{"compound": "perovskite CaSnO3", "method": "HSE", "calculated least direct gap [eV]": 4.33, "calculated band gap with spin-orbit coupling [eV]": 4.23, "density [g/cm³]": 5.57, "energy above competing phases [meV/atom]": -9, "measured": "band gap 4.4 eV (orthorhombic perovskite), density 5.572 g/cm³ (perovskite type, X-ray cell volume)"}